Simulation summary

Calculations on CO2 in Pna21 with GGA-PBEsol yield a K_0 of 138 GPa. Measurements on CO2 (I, Pa-3) find a bulk modulus of 6.1 GPa. With HSE06, we obtain for Ti2RuCu in Fm-3m a K_0 of 186 GPa. Calculations on Ni6SnAs in P4/mmm with GGA-PBEsol yield a K_0 of 201 GPa. With PET-MAD-S 1.6 (machine-learned potential), we obtain for CaScLiS3 in C2/m a K_0 of 64 GPa.